First-principles data

Task: estimate the r2SCAN on HSE06 geometries result for Mn in an interstitial position (Mn(i)) in diamond-cubic germanium (at the measured lattice, charge +2, spin 5/2, about Td symmetry, nucleus: Ge with 4 Ge at 2.44 to 2.45 Å, 5.02 Å from the atom with the most spin, mean of 4 alike) (remark: the isotropic part lacks core polarization).
Answer: a_iso(⁷³Ge) -1.37 MHz and ⁷³Ge axial hyperfine parameter b (defined by A∥ = a + 2b) -0.28 MHz